- La$_{6}$AuAg [C2/m], Cu atom occupying an Ag lattice site, 1/4 substitution: PBEsol average DOS within approximately ±0.4 eV of the Fermi level 1.175 states/eV per atom
- Pt2S3Se [C2/m], sheet, 1 layer: LDA VBM depth below vacuum 6.26 eV
- CoAg [P$\bar{3}$m1]: EAM (force field) arithmetic mean of the Voigt and Reuss shear moduli 47.12 GPa, VRH-averaged elastic modulus E 127.2 GPa, elastic constant C$_{11}$ 211.1 GPa, elastic constant C$_{12}$ 120.9 GPa, elastic constant C$_{13}$ 94.59 GPa, elastic constant C$_{33}$ 227.9 GPa
- Au3Cu2 [I4/mmm]: r²SCAN lattice parameter a 2.831 Å, c lattice constant 18.92 Å
- Ru$_{3}$Pt$_{5}$Al$_{8}$ [Pm$\bar{3}$m]: PET-OMat-S (machine-learned potential) alloy formation enthalpy from the Pm$\bar{3}$m parent compounds RuAl and PtAl -78.21 meV/atom, ν (Hill average) 0.359
- Fe8Co2Si [C2/m], (001) surface, 11.9 Å film: PBEsol net magnetic moment μ 1.94 Bohr magnetons per atom
- Na$_{3}$AuO$_{2}$ [P4$_{2}$/mnm], Cd atom occupying an Au lattice site, 1/8 substitution: r2SCAN+rVV10 (remark: doubtful: it includes the strain energy of another functional's geometry) ΔE$_{sub}$ 0.84 eV
- Al$_{2}$PAs [P1], neutral H at an interstitial site, periodic cell with 32 atoms: rSCAN (remark: doubtful: the moment doesn't fit the electron count, so bands are partly filled on this k-mesh) total spin magnetic moment of the cell 0.787 μB, largest on-site spin moment 0.178 μB